At the PET-OMat-S+D3(BJ) (machine-learned potential) level, orthorhombic Ca3Ge2Sr (space group Pmc21) shows an average volume per atom of 28.3 Å3/atom.
At the PBEsol level, a (1 0 0)-oriented orthorhombic FH4K5 surface (space group Immm) (film thickness 5.9 Å) shows an E_vac − E_CBM of 0.83 eV.